Within r²SCAN, an interstitial La impurity in carbon-doped silicon oxide (SiCOH) with 2 CH3 per 3 Si (charge +1, mean over cells) (remark: the glass is a bond-switching model) is found to have a Q_Bader(La) at the initial minimum of the migration path of 2.21 e, an initial-state total magnetic moment for migration of 0 μ_B, a nearest-neighbor distance of La in the initial state of migration of 2.13 angstrom and a strain energy of the glass in the initial state of migration of 9.27 eV. Within transition-state theory on rev-vdW-DF2//r2SCAN+rVV10, the reaction O-H* + Mo(PhEt)2 → O-Mo(PhEt)(PhEt·H)* (Mo(PhEt)2 = bis(ethylbenzene)molybdenum) at a full inhibitor layer of trimethoxy(propyl)silane (bound by Si(nPr)(OMe)3 + H* → SiC5H13O2* + CH4O; 2.8 per nm²) on amorphous SiO2 with 4.1 OH per nm² (1.45 nm² cell, gas at 10 Pa) (remark: not checked against measurements; an unconfirmed saddle; one patch of a glass that a learned potential made; the product can fall back, so it assumes a further step that takes 1 s; the slab has a lower form; with estimated vibrations) is found to have a lg(r_net / s⁻¹) per site, competing pathways excluded, T = 150 °C of -48.2, a lg(r_net / s⁻¹) per site, competing pathways excluded, T = 250 °C of -42.0 and a lg(r_net / s⁻¹) per site, competing pathways excluded, T = 350 °C of -37.7. Migration of the Zr interstitial in anatase titanium dioxide (I4₁/amd) (path: the lowest for long-range travel, charge +4) was studied in PBEsol (remark: not checked against measurements), where its activation barrier for hopping equals 1.91 eV, its migration volume ΔVm = ∂Em/∂P equals -2.8 Å3, its strain derivative of the migration barrier for biaxial strain in the (001) plane (tensile positive) equals 35 meV/%, its lower limit over orientations of the slope of hopping barrier versus tensile strain, uniaxial loading along [100] equals -101 meV/% and its (∂Em/∂ε)_max over orientations, uniaxial stress along [100], tension positive equals 131 meV/%. gaseous SiH2Br2 (name: dibromosilane) was studied in r2SCAN-D4//ωB97X-D3(BJ) (remark: not checked against measurements), where its EA (adiabatic) equals 0.89 eV and its first VDE of the corresponding monoanion equals 2.68 eV. Within ωB97M-V//ωB97X-D3(BJ), gaseous Co(MeCp) (name: (methylcyclopentadienyl)cobalt) (remark: not checked against measurements) is found to have a vertical electron affinity EA_v of 0.56 eV, an EA (adiabatic) of 0.64 eV and a first VDE of the corresponding monoanion of 0.66 eV. CH₂C(O)O* → CH₂* + CO₂* on Cu(111) was studied in optB88-vdW//rev-vdW-DF2 (remark: the same calculation in rev-vdW-DF2 missed its lab check), where its activation energy (Ea) relative to the adsorbed reactant state equals 1.11 eV. an isolated Sr atom on unsupported graphene with a divacancy whose rim has 4 C sites occupied by O was studied in r2SCAN+rVV10 (remark: this method missed its lab check), where its binding energy at the most stable site, relative to the free atom (positive = bound) equals 2.66 eV, its relative energy of the deepest site (zero: Sr atom in its bulk) equals -0.68 eV and its energy at the most stable site relative to an adatom on the pristine sheet equals -1.41 eV. SiF2 adsorbed on Ru(0001), with a quarter layer of O in hcp hollows (2×2) (coverage 0.99 per nm², intact) was studied in r2SCAN+rVV10 (remark: a bond of the surface opens), where its shortest Si-Ru bond length between adsorbate and surface equals 2.39 angstrom, its shortest Si-O bond length between adsorbate and surface equals 1.67 angstrom and its largest-magnitude change in Si-F bond length on adsorption (signed) equals -0.006 angstrom. a free-standing (101) film of 16 cation layers cut from polar orthorhombic (Pca21) Hf0.5Zr0.5O2 (polar axis c, Hf and Zr in alternate planes, bare) was studied in r2SCAN+rVV10 (remark: not checked against measurements), where its parent bulk phase energy with the monoclinic (P21/c) bulk set to zero equals 38.7 meV per cation. Within DD-RSH-CAM, Cr in an interstitial position in GaSb (gallium antimonide) (remark: this charge state isn't settled) is found to have a nearest-neighbor Cr-Ga distance (charge state +1) of 2.74 angstrom. the aqueous cleavage of the Si-H bond of Si(GeH3)2(SiH3)-H (a cluster model of SiGe) by F⁻ (3 further explicit waters, etchant at 1 mol/L, associative path) was studied in PBE0-D3(BJ)/SMD//B3LYP-D4 (remark: this method missed its lab check; the change with temperature is unreliable), where its per-bond log10 TST rate (rate in s⁻¹) for 1 M etchant at T = 80 °C equals -7.0. Within HSE06 (partly with r2SCAN force constants) + T-matrix and Boltzmann transport, substitutional Ge on the As site in AlAs (aluminum arsenide) (charge -1, no free-carrier scattering, 1e20 defects/cm³) (remark: the same calculation in r2SCAN missed its lab check on dopants that give free carriers; the defect's scattering is probably a little low; the change in the bonds probably reaches beyond the atoms calculated) is found to have a κL (300 K, defect IFC perturbation only) of 81.1 W m-1 K-1. Within RPBE on r2SCAN geometries, W on Ru's site in amorphous Ru80P20 (mean over sites) (remark: the same calculation in r2SCAN missed its lab check; a learned potential made the glass; sites were chosen for an easy hop of the host's atom) is found to have a relative activation energy for vacancy hopping vs Ru (barrier difference less binding) of -0.21 eV. Fe in an interstitial position in m-hafnia was studied in DD-RSH-CAM (remark: a lower state may be missing; this method missed its lab check on levels), where its ZPL energy for hole capture by the +1 charge state equals 4.90 eV, its Franck–Condon shift for hole capture at charge +1 equals 0.94 eV, its mean phonon energy of the q → q + 1 hole-capture transition with q = +1 equals 63 meV, its Huang–Rhys factor S (lower bound, hole capture, q = +1) equals 15.0, its classical barrier for nonradiative hole capture in charge state +1 equals 4.15 eV and its peak emission energy Eem for hole capture at charge +1 (if radiative) equals 3.96 eV. The APB on (110) in cubic RuAl (ruthenium aluminide) (Pm3̄m) (with a shift of 1/2[1-11], after sliding sideways from the ideal structure, under 3% tensile strain along the plane's normal, counting the work against that constant stress) was studied in LDA on r2SCAN geometries (remark: the same calculation in r2SCAN missed its lab check), where its planar fault energy equals 425 mJ/m². Within RPBE//r2SCAN+rVV10, the reaction SiH3CH3(g) → SiH2CH3* + H* (dissociative adsorption; SiH2CH3 goes to the Ge atom and H to the Si atom) at the two atoms of one dimer (bare Si and bare Ge) on clean Si₀.₇₅Ge₀.₂₅(001)-(2×1) surface of a layer commensurate with the silicon lattice (−1.0% in-plane strain) (2.36 nm² cell) (remark: r2SCAN+rVV10 missed its lab check on barriers; one random arrangement of the alloy) is found to have a ΔE‡ (from the adsorbed state) of 0.40 eV, a transition state energy with respect to the isolated reactants of 0.47 eV, a reverse activation energy of 1.68 eV and an Ea,overall (largest energy increase from any state to a later one) of 0.47 eV. single gold adatom on suspended monolayer WS₂ (1H polytype) without defects (where it lands) was studied in r2SCAN+rVV10, where its Bader charge of Au equals -0.08 e, its Hirshfeld-partitioned spin magnetization on Au equals 0.68 μ_B, its spin moment of the whole cell (N↑ − N↓) equals 1 μ_B and its closest Au–S distance equals 2.32 angstrom. the product complex for the gas-phase ligand-exchange reaction Al(CH₃)₂Cl + AlH₃ → AlH(CH₃)₂ + AlH₂Cl (singlet) was studied in r2SCAN-D4//ωB97X-D3(BJ) (remark: not checked against measurements), where its enthalpy change from the free reactants at 298 K equals -138.3 kJ/mol. The reaction Si(OH)(OtBu)3 → Si(OtBu)3* + OH* (Si(OH)(OtBu)3 = tris(tert-butoxy)(hydroxy)silane) on clean Mo(110) (1.12 nm² cell, gas at 10 Pa) was studied in transition-state theory on optB88-vdW//r2SCAN+rVV10 (remark: r2SCAN+rVV10 missed its lab check on sticking probabilities; crowded by its periodic images; the adsorbed molecule has a nearly broken bond; the product can fall back, so it assumes a further step that takes 1 s), where its lg(r_net / s⁻¹) per site, competing pathways excluded, T = 150 °C equals 4.2, its lg(r_net / s⁻¹) per site, competing pathways excluded, T = 250 °C equals 4.2, its lg(r_net / s⁻¹) per site, competing pathways excluded, T = 350 °C equals 4.0 and its lg(r_net / s⁻¹) per site, competing pathways excluded, T = 450 °C equals 1.7. an isolated pair of neutral Se and Re atoms (lowest electronic state found, classical scattering by the repulsive part of the potential, by centre-of-mass energy) was studied in scalar-relativistic CCSD(T) (remark: not checked against measurements), where its momentum transfer cross-section σmt at a collision energy of 100 eV equals 4.81 Å², its momentum transfer cross-section σmt at a collision energy of 300 eV equals 3.11 Å² and its momentum transfer cross-section σmt at a collision energy of 1000 eV equals 1.74 Å². Within RPBE//rev-vdW-DF2, the reaction Ti(CH3)Cl2* → Ti(CH3)Cl* + Cl* on Al-terminated Al3Ti(110) (remark: no saddle was found on the path) is found to have an energy of the highest point on the proposed path relative to the adsorbed reactant of 0.33 eV. the gas-phase reaction Ru(acac)2(cod) → Ru(acac)2 + cod (acac: acetylacetonato, cod: 1,5-cyclooctadiene) was studied in a collision-limit estimate on PBE0-D3(BJ) (remark: not checked against measurements), where its upper limit of log10 k∞ (k∞ in s⁻¹) at 200 °C equals -1.5, its upper limit of log10 k∞ (k∞ in s⁻¹) at 300 °C equals 2.6 and its upper limit of log10 k∞ (k∞ in s⁻¹) at 400 °C equals 5.4. A Ga atom (bonded to 5 O; to 4 O without the defect; 2.53 Å from the defect) at interstitial H (charge -1; as a hydroxyl; nearest metals Zn at 2.4 Å, Ga at 2.5 Å, Zn at 2.6 Å, In at 2.8 Å and In at 3.0 Å) in amorphous oxide with a metal composition of In:Ga:Zn = 5:1:6 was studied in r²SCAN (remark: such values missed their lab check; a learned potential made the glass; it may ionize in a larger cell; metals trap two of the electrons, and in HSE06 such forms are almost never as stable as charge +1), where its C_Q(⁷¹Ga) equals 18.2 MHz and its quadrupole asymmetry parameter η equals 0.20. O adatom on Al/Sc-terminated Al₃Sc(111) was studied in rev-vdW-DF2, where its Bader net charge Q_ads equals -1.65 e, its work function change upon adsorption at one adsorbate per 1.16 nm² equals 0.00 eV and its highest harmonic wavenumber of the adsorbate equals 466 cm^-1. Within harmonic transition-state theory on rev-vdW-DF2, acac* + CH₃OH* → Hacac* + CH₃O* on Co(0001) (Hacac: acetylacetone (enol), acac: acetylacetonate) (remark: this method missed its lab check on barriers) is found to have a log10 of the forward rate coefficient in s⁻¹ per surface site at 200 °C, for unit coverages of the reactants of 8.9, a log10 of the forward rate coefficient in s⁻¹ per surface site at 300 °C, for unit coverages of the reactants of 9.4, a log10 of the forward rate coefficient in s⁻¹ per surface site at 400 °C, for unit coverages of the reactants of 9.7 and a common logarithm of the rate constant of the back reaction in s⁻¹ per site, at 300 °C and unit coverages of 9.2. Within ωB97M-V/C-PCM//B3LYP-D4, the aqueous cleavage of the Sc-O bond of Sc(OH)F(H2O)-OSc(OH)2(H2O) (a cluster model of Sc2O3) by F⁻ (3 further explicit waters, etchant at 1 mol/L, a path on which the metal first binds the new group) (remark: this method missed its lab check; the change with temperature is unreliable; the metal has fewer neighbors than in many solids, so may react far more easily than its film; the metal may hold too few waters; ωB97M-V's barriers on metals are below measured ones; forms with a further bridge, which can be much lower, were left out) is found to have a per-bond log10 TST rate (rate in s⁻¹) for 1 M etchant at T = 80 °C of 3.2. Within r2SCAN+rVV10, initially bare TaN(100) in its cubic phase, after F-for-N substitution of 5.2 N per nm² at 3 F per N (0.77 nm² cell) (remark: a rebuilt layer, which a real surface needn't reach; r2SCAN+rVV10's magnetism here may be an artefact; the slab may be too thin; the starting surface has a lower form) is found to have a work function of 4.05 eV and a change in surface work function compared with the surface before modification of 0.93 eV. Within LAK on r2SCAN geometries, an O atom (bonded to 1 In, 1 Ga and 2 Zn; 3.22 Å from the defect) at an O vacancy (charge 0; the missing O was bonded to 1 Ga and 2 Zn; nearest metals Ga at 1.5 Å, Zn at 1.7 Å, Zn at 1.7 Å, Zn at 3.4 Å and Zn at 3.4 Å) in amorphous oxide with a metal composition of In:Ga:Zn = 1:1:4 (remark: such values missed their lab check; a learned potential made the glass) is found to have an electric quadrupole coupling constant C_Q of the O-17 nucleus of -2.27 MHz. the reaction CH3CH* → CH3* + CH* on Si-terminated PtSi(011) (axes b < a < c) was studied in r2SCAN+rVV10//rev-vdW-DF2 (remark: the same calculation in rev-vdW-DF2 missed its lab check), where its activation energy (Ea) relative to the adsorbed reactant state equals 2.36 eV. Co on C's site in 4H-SiC (P63mc) (4H polytype, quasi-cubic (k) C site, charge -1, Co relaxed off the site, like an interstitial beside a vacancy, no free-carrier scattering, 1e20 defects/cm³, averaged over directions) was studied in r2SCAN + T-matrix and Boltzmann transport (remark: this method missed its lab check on dopants that give free carriers; the defect's scattering is probably a little low), where its κL (300 K, defect IFC perturbation only) equals 171 W m-1 K-1. Within r2SCAN on HSE06 geometries, substitutional Mg on the In site in cubic indium(III) oxide (charge +1, spin 1, on the In site with 6 O at a mean 2.19 Å, about C1 symmetry, nucleus: In with 6 O at 2.13 to 2.20 Å, 2.2 Å from the atom with the most spin) (remark: a lower, rearranged state exists; the isotropic part lacks core polarization) is found to have an A_iso(¹¹⁵In) of -60.2 MHz and a b(¹¹⁵In) (A∥ = a + 2b) of -1.54 MHz. The reaction P-O + H2 → P-H + H-O of one molecule with one P-O bond in P-doped amorphous SiO2 (PSG) with eight Si atoms for every P atom (simulation cell Si₃₂P₄O₇₄) (at one 1.58 Å bond picked for a low transition state, with the attacked P bonded to 4 O, and the leaving O to 1 P and 1 Si at an angle of 143° to the bond) was studied in rev-vdW-DF2 on r2SCAN+rVV10 geometries (remark: not checked against measurements; the glass is a bond-switching model), where its energy of the pre-reaction complex relative to the gas-phase molecule and the bare glass equals 0.00 eV.